At the r²SCAN+rVV10 level, the etch step (*O)(*Si)(*SiH)SiF + HF(g) → (*O)(*SiH)SiF2 + *SiH (HF breaking the Si-Si back bond; O inserted in one of its back bonds) on dimer-reconstructed Si(100)-(2×1) surface with each dimer atom capped by one H (1.18 nm² slab cell) (remark: this method missed its lab check on barriers) shows a forward activation barrier starting from the adsorbed reactant of 1.59 eV, an E_TS relative to the separated reactants of 1.18 eV and a reverse barrier of 2.73 eV.